Simulation summary

amorphous HfO2 with 6.7 OH per nm², surface O atom (bonded to 3 Hf; 3.9 Å below the adsorbate-free surface's top heavy atom) beside reacted SiH3Cl (split into SiH3 (on O) and Cl (on Hf)), coverage 0.84 per nm²
functional: HSE06 ΔSCF on r2SCAN+rVV10 geometries
remark: its lab check passed, but had no case like this; one small patch, and a learned potential made the glass; other products may be lower
O 1s BE (vs. E_vac of the adsorbate-free surface, one-point calibration to experiment): 534.19 eV
O 1s binding energy shift relative to the substrate peak: -0.16 eV

α-cristobalite SiO2(101) with 4.9 single silanols per nm², band of the bend of OH bonded to Hf and Si (mixed with the Si-O stretch of O bonded to Hf and Si; one mode per cell) at the reacting site after the step O-HfCl2(OH)* + H2O → O-HfCl(OH)2* + HCl (earlier: HfCl4 binds at O-H and loses Cl as HCl, then H2O replaces the grafted group's Cl with OH, releasing HCl), 1.6 nm² cell
functional: rev-vdW-DF2
remark: such values missed their lab check in r2SCAN+rVV10; the product may have lower forms
harmonic frequency: 1017 1/cm